First-principles data

According to r²SCAN+rVV10, β-titanium tribromide (at 3 GPa) has a calculated energy gap of 0.00 eV.